Ni1 Pd1 Si1 Ti1 (space group F-43m) by AM05 => ΔE_f -0.6 eV per atom
Al5 As1 N2 P2 (space group R3m), -2% uniaxial strain along [1-100] by DFT (r2SCAN) => avg. transverse strain ε_T 0.543 %
Sn1 Ti3 (space group Pm-3m) by optB88-vdW => cell volume per atom 18 Å3/atom
O8 Se3 Te1 (space group Ama2) by r2SCAN+D3(BJ) => m_e* 0.70 m_e
HgZnSSe (space group R3m), -1% biaxial strain in the (0001) plane by DFT-PBEsol => cell volume per atom 24 Å3/atom
C4 Ge1 Mo1 W2 (space group P3m1), +1% biaxial strain in the (11-20) plane, other dimensions held by DFT-PBEsol => DOS near E_F (about ±0.2 eV) 0.505 states/eV per atom, energy relative to the unstrained structure 4.122 meV/atom, mean biaxial stress (tension positive) 5.192 GPa
Ge2 In1 Te3 (space group P-3m1) by DFT-PBEsol (remark: without LO-TO splitting) => ω_max(Γ) 155 cm^-1
L12 Ni3Ge (space group Pm-3m) by HLE17 => DOS near E_F (about ±0.2 eV) 0.575 states/eV per atom, mean carrier speed at the Fermi energy 1.492 10⁵ m/s
Ge1 Ni1 Si1 (space group F-43m) by PET-OMat-S (machine-learned potential) (remark: without LO-TO splitting) => ω_max(Γ) 253 cm^-1
delafossite LaCuO2 (space group R-3m), +2.4% biaxial strain in the (0001) plane, other dimensions held by hybrid DFT (HSE06) => theoretical minimum direct energy gap 3.909 eV, energy relative to the unstrained structure 14.39 meV/atom, mean biaxial stress (tension positive) 5.043 GPa
Hf1 Ta1 V1 (space group Imma) by r2SCAN+SOC => ΔE_f 0.1 eV per atom
Cu3 Nb1 (space group P4/mmm) by PET-OMAD-S (machine-learned potential) => cell volume per atom 13 Å3/atom